At the PBEsol+DMFT level, Si substituting for Ge in CaNiAgGe (space group P4/nmm) (1 in 8) shows a maximum long-time d-shell magnetic moment in the paramagnetic phase of 0.063 Bohr magnetons and a largest instantaneous d-shell magnetic moment of 0.979 Bohr magnetons.

According to PBEsol+DMFT, tetragonal Ge1 Hf1 Ti1 (space group #139) has a maximum long-time d-shell magnetic moment in the paramagnetic phase of 0.317 Bohr magnetons, a largest instantaneous d-shell magnetic moment of 1.662 Bohr magnetons and a mass enhancement m*/m of 1.260.

According to PBEsol+DMFT, a thin (110)-oriented layer of Ge4 Mo1 W1 (about 9 Å thick, with titanium in place of the outermost molybdenum) has a maximum long-time d-shell magnetic moment in the paramagnetic phase of 0.406 Bohr magnetons, a largest instantaneous d-shell magnetic moment of 1.738 Bohr magnetons and a mass enhancement m*/m of 1.118.

At the PBEsol+DMFT level, Mn2FePtNi8 (space group Cm) shows a maximum long-time d-shell magnetic moment in the paramagnetic phase of 3.564 Bohr magnetons and a largest instantaneous d-shell magnetic moment of 3.719 Bohr magnetons.

According to PBEsol+DMFT, trigonal Ge1 I6 Mn2 (space group #162) (remark: not the ground state) has a maximum long-time d-shell magnetic moment in the paramagnetic phase of 4.875 Bohr magnetons and a largest instantaneous d-shell magnetic moment of 4.888 Bohr magnetons.

At the PBEsol+DMFT level, Mn substituting for Fe (6-fold site) in Fe7Al4Ge6 (space group Im-3m) (1 in 14) shows a maximum long-time d-shell magnetic moment in the paramagnetic phase of 1.898 Bohr magnetons and a largest instantaneous d-shell magnetic moment of 2.519 Bohr magnetons.

At the PBEsol+DMFT level, a (001) film of Cr3Co (about 8 Å thick ({110} on the underlying cubic axes)) shows a maximum long-time d-shell magnetic moment in the paramagnetic phase of 1.668 Bohr magnetons, a largest instantaneous d-shell magnetic moment of 2.691 Bohr magnetons and a mass enhancement m*/m of 2.220.

At the PBEsol+DMFT level, Cl substituting for O (site 1 of 4) in LaLuNb2O8 (space group P2) (1 in 16) shows a maximum long-time d-shell magnetic moment in the paramagnetic phase of 0.877 Bohr magnetons and a largest instantaneous d-shell magnetic moment of 1.534 Bohr magnetons.

At the PBEsol+DMFT level, tetragonal Ru2 Ta3 W1 (space group #123) shows a maximum long-time d-shell magnetic moment in the paramagnetic phase of 0.128 Bohr magnetons, a largest instantaneous d-shell magnetic moment of 1.502 Bohr magnetons and a mass enhancement m*/m of 1.099.

At the PBEsol+DMFT level, trigonal Hf2 S10 Ti1 V2 (space group #164) shows a maximum long-time d-shell magnetic moment in the paramagnetic phase of 0.838 Bohr magnetons and a largest instantaneous d-shell magnetic moment of 1.899 Bohr magnetons.

At the PBEsol+DMFT level, a neutral Ba vacancy (site 1 of 2) in trigonal Ba3 Fe2 O9 Sc1 (space group #164) (30-atom simulation cell) shows a maximum long-time d-shell magnetic moment in the paramagnetic phase of 2.995 Bohr magnetons and a largest instantaneous d-shell magnetic moment of 3.248 Bohr magnetons.

According to PBEsol+DMFT, a Ga atom occupying a Fe lattice site in orthorhombic Al6 Fe1 (space group #63) (1 out of 4) has a maximum long-time d-shell magnetic moment in the paramagnetic phase of 0.210 Bohr magnetons and a largest instantaneous d-shell magnetic moment of 1.652 Bohr magnetons.